## PdNiGe [P4/nmm], -0.5% uniaxial strain along [001]
r2SCAN+rVV10 results
near-Fermi-level density of states (DOS, window half-width ≈ 0.2 eV): 0.157 states/eV per atom
E(ε) − E(0): 0.218 meV atom⁻¹
axial stress under uniaxial loading (tensile positive): -1.104 GPa

## TiPdNiAl [F-43m, #216]
r²SCAN results
near-Fermi-level density of states (DOS, window half-width ≈ 0.2 eV): 0.813 states/eV per atom
average Fermi velocity: 3.128 10⁵ m/s
directionally averaged bare plasma frequency: 4.208 eV
mean ρ0 × λ over crystal directions: 9.794 10⁻¹⁶ Ω m²

## TaAuCuZn [F-43m, #216], fixed HfAuCuZn cell
HSE06 results
near-Fermi-level density of states (DOS, window half-width ≈ 0.2 eV): 0.390 states/eV per atom
average Fermi velocity: 5.424 10⁵ m/s

## Au2PSe4 [I-42m, #121], fixed Cu2PSe4 cell
MS1 results
near-Fermi-level density of states (DOS, window half-width ≈ 0.2 eV): 0.658 states/eV per atom

## GeSi2C2Sn [I-4m2]
GGA-PBEsol results
near-Fermi-level density of states (DOS, window half-width ≈ 0.2 eV): 0.185 states/eV per atom

## MgZnRh2N2 [P4/mmm, #123]
GGA-PBEsol results
near-Fermi-level density of states (DOS, window half-width ≈ 0.2 eV): 0.640 states/eV per atom
arithmetic mean of the Voigt and Reuss shear moduli: 66.70 GPa
Young's modulus (Voigt–Reuss–Hill average): 177.3 GPa
elastic stiffness constant C11: 206.5 GPa
elastic stiffness constant C12: 93.30 GPa
elastic stiffness constant C13: 129.4 GPa

## TaCu2In [Fm-3m, #225], +3% equibiaxial strain in (110)
r2SCAN+SOC results
near-Fermi-level density of states (DOS, window half-width ≈ 0.2 eV): 0.445 states/eV per atom
average Fermi velocity: 3.338 10⁵ m/s

## FeAlGe [P4/nmm, #129], +4.5% shear deformation between [110] and [001]
GGA-PBEsol results
near-Fermi-level density of states (DOS, window half-width ≈ 0.2 eV): 0.635 states/eV per atom
E(ε) − E(0): 5.363 meV atom⁻¹
shear stress σs: 2.758 GPa